formula & symmetry & theory & result \\
\hline
NaEr(PO$_4$)F & C2/m & r²SCAN shifted to the HSE06 gap & refractive index n at 47° from [100] (λ = 589 nm) 1.64; refractive index for 589 nm light polarised parallel to the b-axis 1.65; refractive index (589 nm, 31° from c) 1.67 \\
BaAu$_2$Zn$_3$ & C2/m & DFT (r2SCAN) & N(E$_F$) with SOC 0.34 per eV per atom \\